Computed values

Crystal; Space group; Case; Method; Remark; Result; lab value
Li2Au3H6; C2/m; -; r²SCAN+D4; -; density of states within about 0.4 eV of the Fermi level 0.098 states/eV per atom; -
ScInGa2O6; R3; under biaxial strain of +2.25% in the (0001) plane; GGA-PBEsol; -; electron effective mass 0.27 electron masses; -
PbTiO3; Amm2; -; GGA-PBE; -; formation energy -2.32 eV per atom; PbTiO3 (macedonite, P4mm): formation enthalpy -1198.7 kJ/mol (298.15 K)
L10 TiGa; -; -; GGA-PBE; -; "density of states within about 0.2 eV of the Fermi level 0.730 states/eV per atom; mean Fermi velocity 4.148 10⁵ m/s; Drude plasma energy (mean over directions) 4.856 eV; Drude plasma energy (in the basal plane) 5.149 eV; Drude plasma energy (along c) 4.210 eV; resistivity times mean free path, ρλ (mean over directions) 9.643 10⁻¹⁶ Ω m²"; -
ordered Sn0.5Ge0.25Si0.25; R3m; -; LDA; -; "lattice constant a 4.211 Å; lattice constant c 21.14 Å; density 5.189 g/cm³; mean distance to the nearest neighbour 2.556 Å"; -
InVO4; I41/a; -; GGA-PBEsol; -; formation energy -2.08 eV per atom; -
Si3GeN4SeO; P1; +1.5% equibiaxial strain in (100), other strain components zero; PBE+D3(BJ); doubtful; hole mass (harmonic mean over directions) 3.112 m_e; -
perovskite KNiF3; -; under biaxial strain of -1.5% in the (001) plane; SevenNet-l3i5 (machine-learned potential); -; volume 13.3 Å³ per atom; -
Na2BaMgPNO8; P3; uniaxially strained by +3.6% along [11-20]; WC; -; electron effective mass 0.61 electron masses; -
TiTaWMo; Cmm2; +1.6% equibiaxial strain in (010), other strain components zero; LDA; -; "density of states within about 0.2 eV of the Fermi level 1.084 states/eV per atom; energy relative to the unstrained cell 11.93 meV/atom; mean in-plane stress, positive in tension 7.668 GPa"; -
Ag2PtGa; F-43m; -; GGA-PBE; -; elastic constant C44 26.33 GPa; -
FeCuSi4; R-3m; -; PET-OMat-S (machine-learned potential); without LO-TO splitting; highest zone-center phonon 373 cm⁻¹; -
NaSrIn3P4; P-43m; +3% equibiaxial strain in (001), other strain components zero; PBE+D3(BJ); doubtful: the gap is so narrow that the bands may be crossed or inverted; calculated smallest direct gap 0.035 eV; -
Zr3CN2; Immm; -; revPBE; -; calculated band gap 0.00 eV; -
ordered Ga0.5Al0.5Sb; R3m; under biaxial strain of +2% in the (0001) plane; GGA-PBEsol; -; volume 29.8 Å³ per atom; -
Au4AgIn2Sn; Pmm2; -; GGA-PBEsol; doubtful: the k-mesh, or the interpolation on it, may be too coarse; density of states within about 0.2 eV of the Fermi level 0.324 states/eV per atom; -